First-principles data

TlSiS3 [P-31m], (0001) in-plane biaxial strain of +1.5%, no out-of-plane cell relaxation by r²SCAN+D3(BJ) -> lowest zone-center optical phonon frequency (negative if imaginary) 28.51 cm-1
LaPdZn2Al [Imm2] by HSE -> formation energy from the elements -0.62 eV per atom
W2IrRh [I4/mmm] by MACE-MPA-0 (machine-learned potential) -> lowest zone-center optical phonon frequency (negative if imaginary) 98.44 cm-1
La6Te4SO [C2/m] by GGA-PBEsol -> atomic volume 28.1 Å³/atom
Pt2CuAl2 [P3m1] by r²SCAN+rVV10 -> atomic volume 15.5 Å³/atom
AuAl [P213], on the lattice of PdAl by GGA-PBEsol -> DOS within ~0.2 eV of E_F 0.186 states/eV per atom
RbLi2H3 [I4/mmm] by r²SCAN+D3(BJ) -> low-frequency dielectric constant 8.7
Cs2LaAgI6 [P-3m1] by r²SCAN -> formation energy from the elements -1.65 eV per atom
Mg3HgTe4 [P-43m], pressure: 8 GPa by PBEsol+D3 (remark: without LO-TO splitting) -> highest Γ-point phonon frequency 336 cm-1
Rb6Cl2I3Br [C2] by r²SCAN -> orientationally averaged effective hole mass (harmonic average) 1.562 m₀, maximum zone-centre vibrational frequency of the computational cell 119.0 cm-1, mixing enthalpy with respect to Immm Rb3ClBr2 and Immm Rb3ClI2 3.421 meV per atom
Al8NP7 [P-4m2] by PET-MAD-S 1.6 (machine-learned potential) -> formation energy from the elements -0.75 eV per atom
NbTi4Mo [P3m1] by r²SCAN -> atomic volume 16.7 Å³/atom
InAl5As3Sb3 [P3m1] by PET-OMAD-S (machine-learned potential) -> elastic tensor component C44 25.69 GPa, ν (Hill average) 0.274, empirically predicted hardness H_V 4.394 GPa, longitudinal sound velocity v_l (polycrystalline) 4.648 km/s, transverse sound velocity v_t of the polycrystalline aggregate 2.593 km/s, Debye temperature derived from elastic moduli 287.0 K
CsAg2ScP2O8 [P-3m1] by r²SCAN (remark: doubtful) -> orientationally averaged effective hole mass (harmonic average) 4.187 m₀
Rb2HgSe [Fm-3m] by PET-MAD-S 1.6 (machine-learned potential) -> longitudinal sound velocity v_l (polycrystalline) 2.230 km/s, transverse sound velocity v_t of the polycrystalline aggregate 1.243 km/s, Debye temperature derived from elastic moduli 125.4 K
Mn3WB8 [Fmmm] by r²SCAN+rVV10 -> net spin moment 0.82 μ_B/atom